DFT results

TiNbCN in I41md; PBEsol; volume 10.2 Å³ per atom
Ti2N in P-3m1, Se substituting for N, 1 in 9; SevenNet-l3i5 (machine-learned potential); substitution energy 2.68 eV
TiCo2Pt in P42/mmc, neutral Pt-on-Ti antisite, 32-atom cell; PBEsol; mean outward shift of the defect site's first shell of neighbours -0.002 Å; largest shift of a host atom 0.045 Å
AuAlS2 in P2/c, (110) surface, 15.7 Å film; r2SCAN; electron affinity 5.08 eV